Calculated properties

Hf₂Zr₂S₃O₃ (No. 8) | PBEsol (remark: doubtful: the cell and its end members may not have kept one structure) | excess enthalpy over a mechanical mixture of C2/m HfZrS₃ and C2/m HfZrO₃ 58.57 meV atom⁻¹